First-principles data

Formula, Space group, Functional, Remark, Energy relative to the composition-weighted average of PbGaF5 and GeGaF5 in their C2/c forms [meV atom⁻¹]
PbGeGa2F10, C2, DFT (PBEsol), doubtful: the cell and its end members may not have kept one structure, 12.04